Calculated properties

Task: estimate the r²SCAN+rVV10 result for Rb4Pu3SnTe8 (R-3m).
Answer: orbital-resolved DOS at EF for Pu 6d (eV⁻¹ per Pu atom) 0.12, orbital-resolved DOS at EF for Pu 5f (eV⁻¹ per Pu atom) 3.10, orbital-resolved DOS at EF for Sn 5s (eV⁻¹ per Sn atom) 0.33, orbital-resolved DOS at EF for Sn 5p (eV⁻¹ per Sn atom) 0.012, orbital-resolved DOS at EF for Te 5s (eV⁻¹ per Te atom) 0.003 and orbital-resolved DOS at EF for Te 5p (eV⁻¹ per Te atom) 0.18

Task: estimate the DFT (r2SCAN) result for the Sr-Mg-Au-Zn compound SrMg2Au2Zn2 (R-3m, rhombohedral).
Answer: orbital-resolved DOS at EF for Sr 4d (eV⁻¹ per Sr atom) 0.70, orbital-resolved DOS at EF for Au 5d (eV⁻¹ per Au atom) 0.048 and orbital-resolved DOS at EF for Zn 3d (eV⁻¹ per Zn atom) 0.006

Q: What does DFT (r2SCAN) give for the Mn-Pd-In compound MnPd6In3 (P21/m, monoclinic)?
A: The orbital-resolved DOS at EF for Mn 3d (eV⁻¹ per Mn atom) is 0.19, the orbital-resolved DOS at EF for Pd 4d (eV⁻¹ per Pd atom) is 0.22, the orbital-resolved DOS at EF for In 5s (eV⁻¹ per In atom) is 0.069 and the orbital-resolved DOS at EF for In 5p (eV⁻¹ per In atom) is 0.31.

Task: estimate the DFT (r2SCAN) result for Sc4Ta2C3S3 (C2/c).
Answer: orbital-resolved DOS at EF for Sc 3d (eV⁻¹ per Sc atom) 0.49, orbital-resolved DOS at EF for Ta 5d (eV⁻¹ per Ta atom) 0.88, orbital-resolved DOS at EF for C 2p (eV⁻¹ per C atom) 0.11 and orbital-resolved DOS at EF for S 3p (eV⁻¹ per S atom) 0.067

Task: estimate the DFT (r2SCAN) result for the Mg-Ni-Rh-Zn compound MgNiRhZn (F-43m, cubic).
Answer: orbital-resolved DOS at EF for Ni 3d (eV⁻¹ per Ni atom) 0.67, orbital-resolved DOS at EF for Rh 4d (eV⁻¹ per Rh atom) 0.55 and orbital-resolved DOS at EF for Zn 3d (eV⁻¹ per Zn atom) 0.012

Q: What does DFT (r2SCAN) give for the lithium mercury zinc fluoride Li2HgZnF8 (C2/m, monoclinic)?
A: The orbital-resolved DOS at EF for Hg 5d (eV⁻¹ per Hg atom) is 0.49, the orbital-resolved DOS at EF for Zn 3d (eV⁻¹ per Zn atom) is 0.42 and the orbital-resolved DOS at EF for F 2p (eV⁻¹ per F atom) is 0.25.

Task: estimate the DFT (r2SCAN) result for Y6MnAl2 (P-62m).
Answer: orbital-resolved DOS at EF for Y 4d (eV⁻¹ per Y atom) 0.62, orbital-resolved DOS at EF for Mn 3d (eV⁻¹ per Mn atom) 0.35 and orbital-resolved DOS at EF for Al 3p (eV⁻¹ per Al atom) 0.35

Task: estimate the DFT (r2SCAN) result for the Ti-Ta-In compound Ti6TaIn3 (P21/m, monoclinic).
Answer: orbital-resolved DOS at EF for Ti 3d (eV⁻¹ per Ti atom) 0.78, orbital-resolved DOS at EF for Ta 5d (eV⁻¹ per Ta atom) 0.51, orbital-resolved DOS at EF for In 5s (eV⁻¹ per In atom) 0.008 and orbital-resolved DOS at EF for In 5p (eV⁻¹ per In atom) 0.14